Computed values

Calculations on an ordered monolayer of the amine C4H11N (R-NH2 → RNH2*, R = butyl) on (111) face of bare platinum (Γ = 4.28 molecules nm⁻², 2/cell) with rev-vdW-DF2 (remark: this kind of calculation missed its lab check) yield a coating thickness t (highest atom of the surface before coating to highest atom of the monolayer, H ignored) of 6.4 Å.
Calculations on an ordered monolayer of the phosphonic acid C11H25O4P (R-PO(OH)2 → RPO3H* + H*, R = 11-hydroxyundecyl, H* on a surface anion) on bare AlN(10-10) (2.59 molecules per nm², 2 per cell) with rev-vdW-DF2 (remark: this kind of calculation missed its lab check; protons moved, so the layer isn't quite the equation's product) yield a coating thickness t (highest atom of the surface before coating to highest atom of the monolayer, H ignored) of 9.6 Å.
With rev-vdW-DF2, we obtain for an ordered monolayer of the amine C18H39N (R-NH2 → RNH2*, R = octadecyl) on bare rutile TiO₂(110) (Γ = 3.49 molecules nm⁻², 2/cell) (remark: this kind of calculation missed its lab check; sensitive to the slab's thickness) a coating thickness t (highest atom of the surface before coating to highest atom of the monolayer, H ignored) of 14.5 Å.
With rev-vdW-DF2, we obtain for an ordered monolayer of the phosphonic acid C18H39O3P (R-PO(OH)2 → RPO3H* + ½ H2, R = octadecyl) on bare (0001) surface of θ-TaN ending in an Ta layer (Γ = 3.84 molecules nm⁻², 2/cell) (remark: this kind of calculation missed its lab check; a head's P has sunk onto the metal, so it's no plain phosphonate; a packing that reacted further is lower, so the layer may not last; a proton has passed between the heads, so the equation gives their average form) a coating thickness t (highest atom of the surface before coating to highest atom of the monolayer, H ignored) of 18.6 Å.
With rev-vdW-DF2, we obtain for an ordered monolayer of the alcohol C18H38O (R-OH → RO* + ½ H2, R = octadecyl) on bare RuAl(110) (5.32 molecules per nm², 2 per cell) (remark: this kind of calculation missed its lab check; r2SCAN+rVV10's magnetism here may be an artefact) a coating thickness t (highest atom of the surface before coating to highest atom of the monolayer, H ignored) of 21.7 Å.
Calculations on an ordered monolayer of the phosphonic acid C11H26NO3P (R-PO(OH)2 → RPO3H* + H*, R = 11-aminoundecyl, H* on a surface anion) on bare rutile SnO₂(110) (Γ = 4.66 molecules nm⁻², 2/cell) with rev-vdW-DF2 (remark: this kind of calculation missed its lab check; sensitive to the slab's thickness; not every molecule is bonded to the surface; a proton has passed between the heads, so the equation gives their average form) yield a coating thickness t (highest atom of the surface before coating to highest atom of the monolayer, H ignored) of 14.9 Å.
Calculations on an ordered monolayer of the phosphonic acid C11H25O4P (R-PO(OH)2 → RPO3H* + H*, R = 11-hydroxyundecyl, H* on a surface anion) on clean (101̄0) facet of GaN (Γ = 4.06 molecules nm⁻², 2/cell) with rev-vdW-DF2 (remark: this kind of calculation missed its lab check; protons moved, so the layer isn't quite the equation's product) yield a coating thickness t (highest atom of the surface before coating to highest atom of the monolayer, H ignored) of 14.0 Å.
With rev-vdW-DF2, we obtain for an ordered monolayer of the thiol C4H10S (R-SH → RS* + H*, R = butyl, H* on a surface anion) on clean (100) facet of MgO (Γ = 4.55 molecules nm⁻², 2/cell) (remark: this kind of calculation missed its lab check; protons moved, so the layer isn't quite the equation's product) a coating thickness t (highest atom of the surface before coating to highest atom of the monolayer, H ignored) of 6.9 Å.
Calculations on an ordered monolayer of the thiol C18H38S (R-SH → RS* + ½ H2, R = octadecyl) on (110) face of bare tantalum (Γ = 4.35 molecules nm⁻², 1/cell) with rev-vdW-DF2 (remark: this kind of calculation missed its lab check) yield a coating thickness t (highest atom of the surface before coating to highest atom of the monolayer, H ignored) of 20.4 Å.
With rev-vdW-DF2, we obtain for an ordered monolayer of the aminosilane C15H35NOSi (O-H* + R-SiMe2(NMe2) → O-SiMe2R* + HNMe2, R = 11-hydroxyundecyl) on β-Si₃N₄(0001) with surface densities of 6.0 nm⁻² for OH and 6.0 nm⁻² for NH (Γ = 2 molecules nm⁻², 1/cell) (remark: this kind of calculation missed its lab check) a coating thickness t (highest atom of the surface before coating to highest atom of the monolayer, H ignored) of 7.7 Å.
Calculations on an ordered monolayer of the carboxylic acid C11H5F17O2 (R-COOH → RCOO* + ½ H2, R = 1H,1H,2H,2H-perfluorodecyl) on bare Co(0001) (3.17 molecules per nm², 1 per cell) with rev-vdW-DF2 (remark: this kind of calculation missed its lab check) yield a coating thickness t (highest atom of the surface before coating to highest atom of the monolayer, H ignored) of 13.9 Å.
Calculations on an ordered monolayer of the amine C4H11N (R-NH2 → RNH2*, R = butyl) on (110) face of bare niobium (Γ = 4.34 molecules nm⁻², 1/cell) with rev-vdW-DF2 (remark: this kind of calculation missed its lab check) yield a coating thickness t (highest atom of the surface before coating to highest atom of the monolayer, H ignored) of 6.8 Å.